r2SCAN meta-GGA predicts that tetragonal Zr3NbZn2 (#123) has a spectral reflectance R(λ) at 450 nm of 54 %, a spectral reflectance R(λ) at 550 nm of 50 %, a spectral reflectance R(λ) at 633 nm of 52 % and a spectral reflectance R(λ) at 650 nm of 53 %.